DFT results

r2SCAN gives a Ga atom (bonded to 4 O; to 5 O without the defect; 2.26 Å from the defect) at an O vacancy (charge 0; the missing O was bonded to 4 Ga; nearest metals Ga at 1.5 Å, Ga at 1.8 Å, Ga at 2.3 Å, Ga at 2.3 Å and Ga at 3.4 Å) in am-Ga₂O₃ (remark: not checked against measurements; a learned potential made the glass; with the core hole its sign may differ) an initial-state chemical shift of the Ga 1s binding energy from its mean in the defect-free film of 0.34 eV and an initial-state Ga 1s core-level shift (CLS) from the same atom's binding energy in the pristine structure of 0.27 eV.

r2SCAN predicts that a Ga atom (bonded to 4 O; 3.77 Å from the defect) at interstitial H (charge +1; as a hydroxyl; nearest metals Zn at 2.4 Å, Ga at 2.6 Å, Ga at 2.6 Å, Zn at 2.8 Å and Zn at 2.8 Å) in amorphous oxide of Ga and Zn in the atomic ratio 5:1 (remark: not checked against measurements; a learned potential made the glass; without the cell's charged background, about 0.2 eV higher per unit of positive charge; with the core hole its sign may differ) has an initial-state chemical shift of the Ga 1s binding energy from its mean in the defect-free film of 0.24 eV and an initial-state Ga 1s core-level shift (CLS) from the same atom's binding energy in the pristine structure of 0.16 eV.

r2SCAN predicts that a Ga atom (bonded to 4 O; 3.99 Å from the defect) at an O vacancy (charge 0; the missing O was bonded to 2 Ga and 1 Zn; nearest metals Zn at 1.4 Å, Ga at 1.7 Å, Ga at 2.8 Å, Ga at 3.6 Å and In at 3.7 Å) in amorphous InGaZnO₄ with a low mass density of 5.24 g cm⁻³ (remark: not checked against measurements; a learned potential made the glass; with the core hole its sign may differ) has an initial-state chemical shift of the Ga 1s binding energy from its mean in the defect-free film of 0.03 eV and an initial-state Ga 1s core-level shift (CLS) from the same atom's binding energy in the pristine structure of 0.02 eV.

r2SCAN gives a Ga atom (bonded to 4 O; 2.91 Å from the defect) at interstitial H (charge +1; as a hydroxyl; nearest metals In at 2.5 Å, In at 2.6 Å, Zn at 2.7 Å, In at 2.8 Å and Zn at 2.8 Å) in amorphous multicomponent oxide with In, Ga and Zn cations in a mole ratio of 1:1:2 (remark: not checked against measurements; a learned potential made the glass; without the cell's charged background, about 0.2 eV higher per unit of positive charge; with the core hole its sign may differ) an initial-state chemical shift of the Ga 1s binding energy from its mean in the defect-free film of -0.17 eV and an initial-state Ga 1s core-level shift (CLS) from the same atom's binding energy in the pristine structure of 0.02 eV.

r2SCAN predicts that a Ga atom (bonded to 4 O; 3.42 Å from the defect) at an O vacancy (charge +2; the missing O was bonded to 3 Ga; nearest metals Ga at 1.7 Å, Ga at 1.9 Å, Zn at 3.1 Å, Zn at 3.3 Å and Ga at 3.4 Å) in amorphous multicomponent oxide with In, Ga and Zn cations in a mole ratio of 1:3:2 (remark: not checked against measurements; a learned potential made the glass; includes a lasting rearrangement of the glass; without the cell's charged background, about 0.2 eV higher per unit of positive charge; with the core hole its sign may differ) has an initial-state chemical shift of the Ga 1s binding energy from its mean in the defect-free film of -0.27 eV and an initial-state Ga 1s core-level shift (CLS) from the same atom's binding energy in the pristine structure of -0.33 eV.

r2SCAN gives a Ga atom (neighbours O at 1.88, 1.91, 1.91, 1.93 and 1.94 Å; nearest metal Ga at 2.92 Å) in amorphous oxide of In and Ga in the atomic ratio 1:1 (defect-free, quenched sample 3) (remark: not checked against measurements; a learned potential made the glass) an initial-state chemical shift of the Ga 1s binding energy from its mean in the defect-free film of -0.04 eV.

r2SCAN gives a Ga atom (neighbours O at 1.79, 1.87, 1.88 and 2.00 Å; nearest metal Ga at 2.84 Å; 3.25 Å from the defect) at interstitial H (charge +1; as a hydroxyl; nearest metals Ga at 2.3 Å, Zn at 2.5 Å, Zn at 2.9 Å, In at 3.0 Å and In at 3.1 Å) in amorphous In-Ga-Zn oxide (In:Ga:Zn = 2:2:1) (remark: not checked against measurements; a learned potential made the glass; without the cell's charged background, about 0.2 eV higher per unit of positive charge; with the core hole its sign may differ) an initial-state chemical shift of the Ga 1s binding energy from its mean in the defect-free film of 0.13 eV and an initial-state Ga 1s core-level shift (CLS) from the same atom's binding energy in the pristine structure of 0.42 eV.

r2SCAN gives a Ga atom (bonded to 4 O; 3.37 Å from the defect) at an O vacancy holding two H (charge +2; as one H on metal and a hydroxyl; the missing O was bonded to 2 In, 1 Ga and 1 Zn; nearest metals Ga at 1.8 Å, In at 2.2 Å, Zn at 2.5 Å, In at 2.5 Å and In at 3.6 Å) in amorphous multicomponent oxide with In, Ga and Zn cations in a mole ratio of 2:3:1 (remark: not checked against measurements; a learned potential made the glass; without the cell's charged background, about 0.2 eV higher per unit of positive charge; with the core hole its sign may differ) an initial-state chemical shift of the Ga 1s binding energy from its mean in the defect-free film of -0.04 eV and an initial-state Ga 1s core-level shift (CLS) from the same atom's binding energy in the pristine structure of 0.08 eV.

r2SCAN gives a Ga atom (bonded to 4 O; 3.86 Å from the defect) at an O vacancy (charge +2; the missing O was bonded to 2 In and 1 Ga; nearest metals In at 2.0 Å, In at 2.4 Å, Ga at 2.6 Å, Ga at 3.0 Å and Ga at 3.4 Å) in amorphous multicomponent oxide with In, Ga and Zn cations in a mole ratio of 3:2:1 (remark: not checked against measurements; a learned potential made the glass; without the cell's charged background, about 0.2 eV higher per unit of positive charge; with the core hole its sign may differ) an initial-state chemical shift of the Ga 1s binding energy from its mean in the defect-free film of -0.04 eV and an initial-state Ga 1s core-level shift (CLS) from the same atom's binding energy in the pristine structure of -0.01 eV.

r2SCAN predicts that a Ga atom (bonded to 4 O; 3.80 Å from the defect) at an O vacancy (charge +2; the missing O was bonded to 1 Ga and 3 Zn; nearest metals Zn at 2.0 Å, Zn at 2.5 Å, Zn at 2.7 Å, Ga at 2.8 Å and Ga at 3.1 Å) in amorphous In-Ga-Zn oxide (In:Ga:Zn = 1:3:6) (remark: not checked against measurements; a learned potential made the glass; includes a lasting rearrangement of the glass; without the cell's charged background, about 0.2 eV higher per unit of positive charge; with the core hole its sign may differ) has an initial-state chemical shift of the Ga 1s binding energy from its mean in the defect-free film of -0.12 eV and an initial-state Ga 1s core-level shift (CLS) from the same atom's binding energy in the pristine structure of -0.19 eV.

r2SCAN predicts that a Ga atom (bonded to 5 O; 3.70 Å from the defect) at an O vacancy (charge 0; the missing O was bonded to 2 In and 2 Ga; nearest metals Ga at 1.5 Å, In at 1.9 Å, In at 2.3 Å, Ga at 2.5 Å and Ga at 3.4 Å) in amorphous oxide of In and Ga in the atomic ratio 1:2 (remark: not checked against measurements; a learned potential made the glass; with the core hole its sign may differ) has an initial-state chemical shift of the Ga 1s binding energy from its mean in the defect-free film of -0.23 eV and an initial-state Ga 1s core-level shift (CLS) from the same atom's binding energy in the pristine structure of 0.17 eV.

r2SCAN predicts that a Ga atom (bonded to 4 O; 3.73 Å from the defect) at interstitial H (charge -1; as a hydroxyl; nearest metals Ga at 2.5 Å, Ga at 2.6 Å, Zn at 2.7 Å, Zn at 2.7 Å and Zn at 3.0 Å) in amorphous multicomponent oxide with In, Ga and Zn cations in a mole ratio of 2:1:2 (remark: not checked against measurements; a learned potential made the glass; it may ionize in a larger cell; metals trap two of the electrons, and in HSE06 such forms are almost never as stable as charge +1; includes a lasting rearrangement of the glass; without the cell's charged background, about 0.2 eV higher per unit of positive charge; with the core hole its sign may differ) has an initial-state chemical shift of the Ga 1s binding energy from its mean in the defect-free film of -0.06 eV and an initial-state Ga 1s core-level shift (CLS) from the same atom's binding energy in the pristine structure of 0.03 eV.